DFT results

formula	system	theory	remark	result
bare a-InGaZnO₄	surface In atom (bonded to 4 O, and to N of the adsorbate; 1.1 Å below the adsorbate-free surface's top heavy atom) beside intact adsorbed Zr(NMe2)4, areal coverage of 0.86 per square nanometer	r2SCAN ΔSCF on r2SCAN+rVV10 geometries	its lab check passed, but had no case like this; one small patch, and a learned potential made the glass; partly dissociated, with a bond stretched by over 18%	XPS chemical shift of In 3d5/2 from the substrate component -0.21 eV; initial-state contribution to the In 3d5/2 core-level shift relative to the substrate peak -0.14 eV; ΔBE_final(In 3d5/2) vs. substrate peak -0.07 eV
bare Al(111)	In atom (in C2H6In; bonded to 2 C, and to 2 Al of the surface) of reacted InMe3 (split into C2H6In (on Al) and CH3 (on Al)), coverage 0.91 per nm²	RPBE ΔSCF on r2SCAN+rVV10 geometries	not checked against measurements; other products may be lower	core-level In 3d5/2 binding-energy shift (relative to In bonded to 3 C in gaseous InMe3, after adding the adsorbate-free surface's work function) -2.62 eV
hydroxylated wurtzite ZnO(0001) (5.6 bridging OH/nm²)	In atom (in C2H6In; bonded to 2 C, and to 2 O of the surface) of reacted InMe3 (split into C2H6In (on O) and CH3 (on Zn)), areal coverage of 0.92 per square nanometer	PBEsol ΔSCF on r2SCAN+rVV10 geometries	not checked against measurements; the slab has an unscreened polarization field; other products may be lower	In 3d5/2 binding energy shift relative to In bonded to 3 C in gas-phase trimethylindium -2.98 eV
clean bixbyite In₂O₃(111) surface	surface In atom (bonded to 5 O, and to Cl of the adsorbate; 0.9 Å below the adsorbate-free surface's top heavy atom; one of 2 alike) beside reacted MoO2Cl2 (split into ClMoO2 (on In and O) and Cl (on In)), areal coverage of 0.56 per square nanometer	HSE06 ΔSCF on r2SCAN+rVV10 geometries	its lab check passed, but had no case like this; other products may be lower	XPS chemical shift of In 3d5/2 from the substrate component 0.01 eV